Simulation summary

YMn2GeN (Cmcm, no. 63)
functional: r2SCAN with spin–orbit coupling
m_L(Mn) with spins along the a direction: 0.008 μB
m_L(Mn) with spins along the c direction: 0.005 μB

MnAlGe (Cm, no. 8)
functional: r2SCAN with spin–orbit coupling
orbital magnetic moment of manganese with spins along the b axis: 0.019 μB
orbital moment μ_L of Mn for spins parallel to [0.16 0 1]: 0.022 μB

Ta2Fe (P-3m1, no. 164)
functional: r2SCAN with spin–orbit coupling
orbital moment μ_L of Fe for spins parallel to [0.50 1 −0.95]: 0.080 μB
orbital moment μ_L of Fe for spins parallel to [0.50 1 0.53]: 0.073 μB

Y2FeAl3 (P63/mmc)
functional: r2SCAN with spin–orbit coupling
orbital moment μ_L of Y with magnetisation parallel to [120]: -0.004 μB
orbital moment μ_L of Fe with magnetisation parallel to [120]: 0.056 μB
m_L(Fe) with spins along the a direction: 0.056 μB